At the DFT-LDA level, orthorhombic CuCo2Mn2Zr (Imm2, no. 44) (remark: not the ground state; doubtful: it includes the strain energy of another functional's geometry) shows a ΔE_mix vs. F-43m ZrCo4Cu and F-43m ZrMn4Cu of 2.823 meV per atom.
At the DFT (PBEsol) level, ZrMnCo3Cu (R3m) shows a ΔE_mix vs. F-43m ZrCo4Cu and F-43m ZrMn4Cu of -17.70 meV per atom, a ν_VRH of 0.297, a speed of sound (longitudinal, polycrystalline) of 5.803 km/s, an aggregate shear-wave velocity V_S of 3.120 km/s and a Debye temperature from elastic constants of 447.9 K.